crystal, case, method, ground-state partial charge on C from Bader analysis [e], q_Bader(C) with the core hole (hole charge included) [e]
gaseous tris(tert-butoxy)(hydroxy)silane (Si(OH)(OtBu)3), "C atom (bonded to O and 3 C; one of 3 alike), single molecule in vacuum", r2SCAN on r2SCAN+rVV10 geometries, 0.54, -0.52